* S-exchanged, initially bare w-ZnO(10-10) (3.0 O nm⁻² replaced), 1.34 nm² cell: r²SCAN+rVV10 vacuum-level shift ΔE_vac from the unmodified surface, with the slab-interior potential as reference 0.41 eV
* silicon (100) surface, 2×1 dimer reconstruction, with one hydrogen atom on each dimer atom, reaction pyridine → C5H5N* (in which the surface's Si-Si bond parts), 1.18 nm² cell, gas at 10 Pa: transition-state theory on rev-vdW-DF2//r²SCAN+rVV10 (remark: this method missed its lab check on sticking probabilities) Arrhenius activation energy of the reaction from the adsorbed state at 250 °C 0.81 eV, log k (base 10, k in s⁻¹) for the surface reaction from the adsorbed state at 250 °C 3.7, log10(k_rev/s⁻¹) at 250 °C 7.1, base-10 logarithm of the per-site forward rate in s⁻¹ at 250 °C, assuming no reverse reaction -6.0